FeB-type YNi / PBEsol (remark: doubtful: the k-mesh, or the interpolation on it, may be too coarse) / electronic DOS in a window of about ±0.2 eV centered on the Fermi energy: 0.748 states/eV per atom
Tl2PbSnTe4 (space group C2/m), (100) surface, 7.4 Å film / PBEsol / electronic DOS in a window of about ±0.2 eV centered on the Fermi energy: 0.722 states/eV per atom
FeSb3 (space group Im-3), Ge substituting for Sb, 1 in 24 / PET-OMat-S (machine-learned potential) / energy of substitution: 0.48 eV
SbAsO4 (space group P21/m), sheet, 2 layers / HSE06@PBE / calculated minimum direct energy gap: 4.813 eV
ordered PtS0.5Se1.5 (space group P-3m1, no. 164), S_i^0, periodic cell with 36 atoms / r2SCAN / electronic DOS in a window of about ±0.4 eV centered on the Fermi energy: 0.197 states/eV per atom
magnesium metavanadate (space group C2/m, no. 12), (110) face, 13.0 Å thick layer / PBEsol / average nearest-neighbor distance: 1.725 Å / slab thickness between the outermost nuclei: 12.24 Å / shortest interatomic contact: 1.631 Å
ordered Bi2Te0.25Se0.75 (space group P3m1, no. 156), In_Bi (site 6 of 8), 1 in every 32 substituted / PBE+D3(BJ) (remark: doubtful) / energy of substitution: 0.43 eV
Al4AsPS3 (space group P-6m2, no. 187) / PET-OMAD-S (machine-learned potential) / shear modulus (VRH average): 17.55 GPa / Young's modulus (Voigt–Reuss–Hill average): 49.10 GPa / C11: 157.0 GPa / C12: 79.71 GPa / C13: 32.20 GPa / C33: 136.8 GPa
WMoS3Se (space group Cm, no. 8), 2D sheet, 2 layers thick / r2SCAN+D3(BJ) (remark: doubtful) / ionization potential: 5.82 eV
ordered AlP0.5As0.5 (space group P3m1, no. 156), (11-20) face, 11.9 Å thick layer / PBE+D2 (remark: doubtful: it includes the strain energy of another functional's geometry) / surface energy γ: 0.87 J/m2
CsRb3Ga4S8 (space group C2, no. 5) / r2SCAN / hole effective mass (harmonic mean over directions): 1.770 m_0 / mixing energy relative to CsGaS2 and RbGaS2 in the C2/c structure: 2.355 meV/atom
MgZn2SiO5 (space group P4/nmm, no. 129) / SevenNet-l3i5 (machine-learned potential) / atomic volume: 10.9 Å3/atom